Calculated properties

Ni3Pt2(001) surface in C2/m, No. 12, 4.2 Å film
functional: vdW-DF-cx
work function φ: 4.6 eV

WNbS4 in Cm, No. 8, 2D form, 1 layer
functional: RPBE
N(E) within ~0.2 eV of EF: 0.459 states/eV per atom

ordered CdI1.5Cl0.5 in R-3m, No. 166, 2D form, 1 layer
functional: HSE06@PBE
electron affinity χ: 3.8 eV

TiMgO3, N at the O position (N_O) in a sheet, 1 in 18
functional: HSE06
remark: doubtful
valence band maximum below the vacuum level: 5.5 eV